DFT results

1. MgNiFeRuO6 (space group R3): DFT-HSE06 maximum atomic magnetic moment μ_max 3.97 Bohr magnetons, μ_0M_s 0.69 T, energy change from FM to the most stable non-FM ordering -91 meV per magnetic atom
2. Mg5Ni2O8 (space group Immm): r2SCAN+U maximum atomic magnetic moment μ_max 1.70 Bohr magnetons, μ_0M_s 0.00 T, energy change from FM to the most stable non-FM ordering -4 meV per magnetic atom
3. NiHf2O5 (space group Pc): r2SCAN+U maximum atomic magnetic moment μ_max 1.67 Bohr magnetons, μ_0M_s 0.00 T, energy change from FM to the most stable non-FM ordering -55 meV per magnetic atom
4. FeScAlCrTe6 (space group Cm): r2SCAN+rVV10 maximum atomic magnetic moment μ_max 3.31 Bohr magnetons, μ_0M_s 0.11 T, unsigned degree of spin polarisation at E_F 8 %, energy change from FM to the most stable non-FM ordering -74 meV per magnetic atom
5. FeCoGa2 (space group P4/mmm): DFT-r2SCAN maximum atomic magnetic moment μ_max 2.29 Bohr magnetons, μ_0M_s 0.00 T, unsigned degree of spin polarisation at E_F 0.00 %
6. MnTh2N4 (space group I4/mmm): DFT-r2SCAN maximum atomic magnetic moment μ_max 2.28 Bohr magnetons, μ_0M_s 0.00 T, energy change from FM to the most stable non-FM ordering -208 meV per magnetic atom
7. Sc3TiMnP5 (space group P3m1): r2SCAN+rVV10 (remark: the magnetic order is undecided) maximum atomic magnetic moment μ_max 3.62 Bohr magnetons, μ_0M_s 0.26 T, unsigned degree of spin polarisation at E_F 10 %, energy change from FM to the most stable non-FM ordering 3 meV per magnetic atom
8. RhVS4 (space group Pnma): r2SCAN+rVV10 (remark: the magnetic order is undecided) maximum atomic magnetic moment μ_max 1.60 Bohr magnetons, μ_0M_s 0.23 T, unsigned degree of spin polarisation at E_F 7 %, energy change from FM to the most stable non-FM ordering 1 meV per magnetic atom
9. Ti5V6O16 (space group R-3m): r2SCAN+U (remark: the magnetic order is undecided) maximum atomic magnetic moment μ_max 2.01 Bohr magnetons, μ_0M_s 0.15 T, unsigned degree of spin polarisation at E_F 100 %
10. Cu2Ga2O5 (space group P-1): DFT-r2SCAN maximum atomic magnetic moment μ_max 0.61 Bohr magnetons, μ_0M_s 0.00 T, energy change from FM to the most stable non-FM ordering -50 meV per magnetic atom
11. Fe4Ge3 (space group R-3m): DFT-r2SCAN maximum atomic magnetic moment μ_max 2.66 Bohr magnetons, μ_0M_s 0.00 T, unsigned degree of spin polarisation at E_F 0.00 %, energy change from FM to the most stable non-FM ordering -8 meV per magnetic atom
12. NiPd2O5 (space group P-1): r2SCAN+U maximum atomic magnetic moment μ_max 1.64 Bohr magnetons, μ_0M_s 0.00 T, energy change from FM to the most stable non-FM ordering -4 meV per magnetic atom
13. HfV (space group R-3m): DFT-r2SCAN maximum atomic magnetic moment μ_max 1.05 Bohr magnetons, μ_0M_s 0.05 T, unsigned degree of spin polarisation at E_F 3 %
14. Cu3O4 (space group P21/c): r2SCAN+U maximum atomic magnetic moment μ_max 0.60 Bohr magnetons, μ_0M_s 0.00 T
15. Mo4Tc6O27 (space group P-3m1): r2SCAN+U maximum atomic magnetic moment μ_max 0.53 Bohr magnetons, μ_0M_s 0.05 T, unsigned degree of spin polarisation at E_F 4 %, energy change from FM to the most stable non-FM ordering -19 meV per magnetic atom
16. Co3Rh5 (space group Amm2): DFT-r2SCAN maximum atomic magnetic moment μ_max 2.23 Bohr magnetons, μ_0M_s 1.06 T, unsigned degree of spin polarisation at E_F 19 %, energy change from FM to the most stable non-FM ordering 72 meV per magnetic atom